Computed values

Within r2SCAN-D4/SMD//B3LYP-D4, the aqueous reaction HBr + AlCl2(AsH2)(H2O) → AsH3 + AlBrCl2(H2O) (undissociated molecules at 1 mol/L in pure water, no explicit solvent) (remark: checked against only a few measurements) is found to have a ΔG_rxn at 25 °C of -105.9 kJ mol⁻¹.
the aqueous reaction H2O + In(OH)2(NHInF2(H2O))(H2O) → In(OH)2(NH2)(H2O) + InF2(OH)(H2O) (undissociated molecules at 1 mol/L in pure water, no explicit solvent) was studied in PBE0-D3(BJ)/SMD//B3LYP-D4 (remark: checked against only a few measurements), where its ΔG_rxn at 25 °C equals 18.1 kJ mol⁻¹.
the aqueous reaction H2O + GeF2(OH)(OSiH3) → SiH3(OH) + GeF2(OH)2 (undissociated molecules at 1 mol/L in pure water, no explicit solvent) was studied in ωB97M-V/SMD//B3LYP-D4 (remark: checked against only a few measurements), where its ΔG_rxn at 25 °C equals -6.6 kJ mol⁻¹ and its electronic reaction energy equals 7.3 kJ mol⁻¹.
the aqueous-phase reaction between HF and GeH₂F(SiH₃) forming GeH₂F₂ and SiH₄ (un-ionized molecules at 1 M in pure water, without explicit solvation) was studied in LC-ωPBE-D3(BJ)/SMD//B3LYP-D4 (remark: checked against only a few measurements; the continuum hydrates HF too weakly), where its ΔG_rxn at 25 °C equals -52.1 kJ mol⁻¹.
the aqueous-phase reaction between CH₃C(O)OOH and Si(OH)₃(SiH₂F) forming CH₃COOH and Si(OH)₃(OSiH₂F) (un-ionized molecules at 1 M in pure water, without explicit solvation) was studied in ωB97M-V/SMD//B3LYP-D4 (remark: checked against only a few measurements), where its ΔG_rxn at 25 °C equals -585.5 kJ mol⁻¹ and its electronic reaction energy equals -595.0 kJ mol⁻¹.
the aqueous-phase reaction between SiF₃(SiH₂CH₃) and H₂O₂ forming SiF₃(OSiH₂CH₃) and H₂O (un-ionized molecules at 1 M in pure water, without explicit solvation) was studied in ωB97M-V/C-PCM//B3LYP-D4 (remark: checked against only a few measurements), where its ΔG_rxn at 25 °C equals -548.1 kJ mol⁻¹.
Within ωB97M-V/SMD//B3LYP-D4, the aqueous reaction HOCl + Ge(SiH3)4 → HCl + Ge(SiH3)3(OSiH3) (undissociated molecules at 1 mol/L in pure water, no explicit solvent) (remark: checked against only a few measurements) is found to have a ΔG_rxn at 25 °C of -314.6 kJ mol⁻¹ and an electronic reaction energy of -317.6 kJ mol⁻¹.
Within r2SCAN-D4/SMD//B3LYP-D4, the aqueous-phase reaction between SiF₃(SiF₃) and H₂O forming SiHF₃ and SiF₃(OH) (un-ionized molecules at 1 M in pure water, without explicit solvation) (remark: checked against only a few measurements) is found to have a ΔG_rxn at 25 °C of -151.1 kJ mol⁻¹.
Within PBE0-D3(BJ)/SMD//B3LYP-D4, H₃PO₄ + W(O)₂(OH)(NHW(O)₂(OH)) → W(O)₂(OH)(OP(O)(OH)₂) + W(O)₂(OH)(NH₂) (aqueous phase) (un-ionized molecules at 1 M in pure water, without explicit solvation) (remark: checked against only a few measurements) is found to have a ΔG_rxn at 25 °C of -36.9 kJ mol⁻¹.
the reaction in water with HCl and Hf(OH)₃(OHfF₂(OH)) as reactants and HfF₂Cl(OH) and Hf(OH)₄ as products (un-ionized molecules at 1 M in pure water, without explicit solvation) was studied in LC-ωPBE-D3(BJ)/SMD//B3LYP-D4 (remark: checked against only a few measurements), where its ΔG_rxn at 25 °C equals -16.1 kJ mol⁻¹.
Within ωB97M-V/C-PCM//B3LYP-D4, the aqueous-phase reaction between HOCl and GeH(GeH₃)₃ forming HCl and Ge(OH)(GeH₃)₃ (un-ionized molecules at 1 M in pure water, without explicit solvation) (remark: checked against only a few measurements) is found to have a ΔG_rxn at 25 °C of -257.8 kJ mol⁻¹.
the aqueous-phase reaction between SiH₂F(SiH₃) and NH₂OH forming SiH₂F(ONH₂) and SiH₄ (un-ionized molecules at 1 M in pure water, without explicit solvation) was studied in r2SCAN-D4/SMD//B3LYP-D4 (remark: checked against only a few measurements), where its ΔG_rxn at 25 °C equals -101.4 kJ mol⁻¹.
the aqueous reaction SiF3(SiH2SiH3) + H2O2 → SiF3(OSiH2SiH3) + H2O (undissociated molecules at 1 mol/L in pure water, no explicit solvent) was studied in LC-ωPBE-D3(BJ)/SMD//B3LYP-D4 (remark: checked against only a few measurements), where its ΔG_rxn at 25 °C equals -514.8 kJ mol⁻¹.
Within LC-ωPBE-D3(BJ)/SMD//B3LYP-D4, the aqueous-phase reaction between H₂O and Si(OH)₃(SiH₂SiH₃) forming Si(OH)₄ and Si₂H₆ (un-ionized molecules at 1 M in pure water, without explicit solvation) (remark: checked against only a few measurements) is found to have a ΔG_rxn at 25 °C of -112.6 kJ mol⁻¹.
Within DLPNO-CCSD(T)/CBS//B3LYP-D4 plus ωB97M-V/SMD solvation, the aqueous reaction H3PO4 + Al(OH)2(NHAlF(OH)(H2O))(H2O) → P(O)(OH)2(OAlF(OH)(H2O)) + Al(OH)2(NH2)(H2O) (undissociated molecules at 1 mol/L in pure water, no explicit solvent) (remark: checked against only a few measurements) is found to have a ΔG_rxn at 25 °C of -74.2 kJ mol⁻¹.
Within LC-ωPBE-D3(BJ)/SMD//B3LYP-D4, the aqueous-phase reaction between HF and Si(OH)₃(CF₃) forming CHF₃ and SiF(OH)₃ (un-ionized molecules at 1 M in pure water, without explicit solvation) (remark: checked against only a few measurements; the continuum hydrates HF too weakly) is found to have a ΔG_rxn at 25 °C of -167.4 kJ mol⁻¹.